Calculated properties

At the transition-state theory on HSE06-D3(BJ)//r2SCAN+rVV10 (no better than guessing on published processes) level, the initial uptake of GeCl4 with no inhibitor on H:Si(110) with one H per top Si atom vs a-SiO2 (4.1 OH nm⁻²) (P_prec = 10 Pa) (remark: r2SCAN+rVV10 missed its lab check on sticking probabilities; first steps on ideal surfaces, not a film's selectivity; one patch of a glass that a learned potential made; the limits are for a further step that takes 1 s or no time; the reference surface relaxed to a lower form; the slab has a lower form; this approach missed its lab check on selectivity; uptake on SiO2 may be too high) shows a lower limit of log10 of the uptake rate on Si(110) terminated with H divided by that on SiO2 at 400 °C of -11.1, a lower limit of log10 of the uptake rate on Si(110) terminated with H divided by that on SiO2 at 500 °C of -9.6, a lower limit of log10 of the uptake rate on Si(110) terminated with H divided by that on SiO2 at 600 °C of -8.4, an upper limit of the common logarithm of the uptake rate on H-passivated Si(110) relative to SiO2 at 400 °C of -6.7, an upper limit of the common logarithm of the uptake rate on H-passivated Si(110) relative to SiO2 at 500 °C of -5.7 and an upper limit of the common logarithm of the uptake rate on H-passivated Si(110) relative to SiO2 at 600 °C of -5.0.